First-principles data

Nb5Co (P4/mmm)
functional: HSE06
density of states within about 0.4 eV of the Fermi energy: 0.806 states/eV per atom

HfNbTiN3 (P312)
functional: HSE06
density of states within about 0.4 eV of the Fermi energy: 0.392 states/eV per atom

NiRhSi4 (P4/mmm)
functional: LDA (VWN)
remark: doubtful
density of states within about 0.4 eV of the Fermi energy: 0.241 states/eV per atom

Zn2YSi2 (P4/mmm)
functional: r2SCAN-L
density of states within about 0.4 eV of the Fermi energy: 0.302 states/eV per atom

Ta2NbSi2 (P4/mbm)
functional: r2SCAN
density of states within about 0.4 eV of the Fermi energy: 0.509 states/eV per atom
highest phonon frequency at q = 0 for the cell used in the calculation: 476.6 cm⁻¹
E_mix (ref. Nb3Si2 and Ta3Si2, both P4/mbm): 17.23 meV/atom

Y6C3Se2S (C2/m), at 3 GPa
functional: r2SCAN+SOC
density of states within about 0.4 eV of the Fermi energy: 0.070 states/eV per atom

Ta2Fe3Ni (R-3m)
functional: r2SCAN
density of states within about 0.4 eV of the Fermi energy: 0.888 states/eV per atom
spin polarization around the Fermi energy: -14.19 %
largest local magnetic moment (spin contribution): 1.903 μ_B

TiZr5N6 (P4/mmm)
functional: r2SCAN
density of states within about 0.4 eV of the Fermi energy: 0.355 states/eV per atom

WTi2C2Si (P63/mmc)
functional: r2SCAN
density of states within about 0.4 eV of the Fermi energy: 0.457 states/eV per atom

Ta2GaAl (C2)
functional: HSE06
density of states within about 0.4 eV of the Fermi energy: 0.334 states/eV per atom

Nb2VWAl2 (C2/m)
functional: r2SCAN
density of states within about 0.4 eV of the Fermi energy: 0.712 states/eV per atom
highest phonon frequency at q = 0 for the cell used in the calculation: 518.0 cm⁻¹
E_mix (ref. NbVAl and NbWAl, both Imma): -15.53 meV/atom

Pt8B3C (P422), on the lattice of Fe8B3C
functional: HSE06
density of states within about 0.4 eV of the Fermi energy: 0.295 states/eV per atom

Cu10SnGe (C2/m), 3 GPa
functional: HISS
density of states within about 0.4 eV of the Fermi energy: 0.201 states/eV per atom

La6Tl4AlGa (C2/m)
functional: LDA
density of states within about 0.4 eV of the Fermi energy: 0.810 states/eV per atom

Hf3ZrRu4Sb4 (P-43m)
functional: PBEsol
density of states within about 0.4 eV of the Fermi energy: 1.041 states/eV per atom
GH: 51.47 GPa
modulus of elasticity (Hill average): 139.0 GPa
highest phonon frequency at q = 0 for the cell used in the calculation: 206.9 cm⁻¹
E_mix (ref. HfRuSb and ZrRuSb, both F-43m): -0.361 meV/atom
polycrystalline Poisson's ratio ν (Hill average): 0.350

TaVSn2 (I4mm)
functional: rVV10
density of states within about 0.4 eV of the Fermi energy: 0.823 states/eV per atom

V3MoS5Se3 (P3m1), using the W3MoS5Se3 cell parameters
functional: r2SCAN
density of states within about 0.4 eV of the Fermi energy: 0.190 states/eV per atom
spin polarization around the Fermi energy: -49.88 %
largest local magnetic moment (spin contribution): 1.037 μ_B

CSi5 (C2/m)
functional: PBEsol
density of states within about 0.4 eV of the Fermi energy: 0.090 states/eV per atom

FeAl2 (Fmmm)
functional: optB86b-vdW+SOC
density of states within about 0.4 eV of the Fermi energy: 0.580 states/eV per atom
largest local magnetic moment (spin contribution): 0.909 μ_B
highest atom-resolved orbital moment mL in absolute value: 0.021 μ_B

Mg4IrMn (I422)
functional: r2SCAN
density of states within about 0.4 eV of the Fermi energy: 0.485 states/eV per atom
spin polarization around the Fermi energy: -34.56 %
highest phonon frequency at q = 0 for the cell used in the calculation: 293.5 cm⁻¹
largest local magnetic moment (spin contribution): 4.025 μ_B

LaNiO3 (Imma)
functional: r2SCAN
density of states within about 0.4 eV of the Fermi energy: 0.269 states/eV per atom

MoPt4 (I4/m)
functional: LAK
density of states within about 0.4 eV of the Fermi energy: 0.888 states/eV per atom

Sc6N3SO2 (C2/m)
functional: WC
density of states within about 0.4 eV of the Fermi energy: 0.290 states/eV per atom

Ta10NiIr (P-1)
functional: r2SCAN
density of states within about 0.4 eV of the Fermi energy: 0.719 states/eV per atom
highest phonon frequency at q = 0 for the cell used in the calculation: 195.2 cm⁻¹

AlInSe2 (P4/mmm)
functional: HSE06
density of states within about 0.4 eV of the Fermi energy: 0.363 states/eV per atom
highest phonon frequency at q = 0 for the cell used in the calculation: 172.7 cm⁻¹
E_mix (ref. InSe and AlSe, both Fm-3m): 52.25 meV/atom

TaMnIr2 (P4/mmm)
functional: TASK
density of states within about 0.4 eV of the Fermi energy: 0.605 states/eV per atom
spin polarization around the Fermi energy: -17.76 %
largest local magnetic moment (spin contribution): 3.665 μ_B

Zn3LaAl8 (P3m1)
functional: PBEsol
density of states within about 0.4 eV of the Fermi energy: 0.449 states/eV per atom

YZr3Al8 (P3m1)
functional: HSE06
density of states within about 0.4 eV of the Fermi energy: 0.311 states/eV per atom

Ti3C2Ge (P63/mmc)
functional: PBEsol
density of states within about 0.4 eV of the Fermi energy: 0.309 states/eV per atom

TiSi4TaC6 (P3m1), (10-10) plane strained biaxially by -1.2%
functional: PBEsol
remark: doubtful: the average over energy may be far from the value at the Fermi level itself, and can even change the other way
density of states within about 0.4 eV of the Fermi energy: 0.170 states/eV per atom

V4Mn2Ir5Ru (I4/mmm)
functional: HSE06
remark: doubtful: it relaxed to a cell whose proportions differ from the given one's by over 8%
density of states within about 0.4 eV of the Fermi energy: 0.455 states/eV per atom
spin polarization around the Fermi energy: 85.22 %
largest local magnetic moment (spin contribution): 4.245 μ_B
E_mix (ref. V2MnRu3 and V2MnIr3, both P4/mmm): -8.042 meV/atom

Co4Ni2Al3In3 (I4/mmm)
functional: PBEsol+SOC
density of states within about 0.4 eV of the Fermi energy: 0.614 states/eV per atom
largest local magnetic moment (spin contribution): 0.483 μ_B
highest atom-resolved orbital moment mL in absolute value: 0.024 μ_B